First-principles data

Crystal & Symmetry & Case & Functional & Remark & Result \\
\hline
MoSi2 & I4/mmm & Mo on Si's site paired with interstitial Si, lowest such form found & RPBE + dilute-defect thermodynamics with r²SCAN vibrations & not checked against measurements; may not be converged with the cell's size & base-10 logarithm of the equilibrium number of defects per lattice site at 400 °C in the stoichiometric compound -56.2; log10 ceq (per lattice site) at 400 °C, Mo-rich by 0.2 at.% -36.7; log10 ceq (per lattice site) at 400 °C, Si-rich by 0.2 at.% -68.8 \\
Al3Ti & I4/mmm & interstitial Ti, Ti-Al dumbbell on Al's site, oriented about ⟨001⟩, D022 structure & PBEsol + dilute-defect thermodynamics with r²SCAN vibrations & not checked against measurements & base-10 logarithm of the equilibrium number of defects per lattice site at 400 °C in the stoichiometric compound -32.5; log10 ceq (per lattice site) at 400 °C, Al-rich by 0.2 at.% -37.5; log10 ceq (per lattice site) at 400 °C, Ti-rich by 0.2 at.% -27.6 \\